Calculated properties

compound, symmetry, case, method, result
As₃ScSe₄Te₂, Cm, on the lattice of ScSb3Se4Te2, r2SCAN meta-GGA, calculated energy band gap 0.60 eV
Br₆InRbSn, P312, -, r2SCAN meta-GGA, "calculated direct gap E_g,dir 2.606 eV"